| Compound | Space group | System | Functional | E_surf [J/m^2] |
|---|---|---|---|---|
| HfCoGe | Pnma | (210)-oriented surface | r2SCAN meta-GGA | 2.0 |
| SnS₂ | Fd-3m | (100)-oriented surface | r2SCAN meta-GGA | 0.4 |
| Li₂SrSiSe₄ | I-42m | (100)-oriented surface | r2SCAN meta-GGA | 0.4 |
| CaRu₂Ga₃ | Cmcm | (110)-oriented surface | r2SCAN meta-GGA | 1.4 |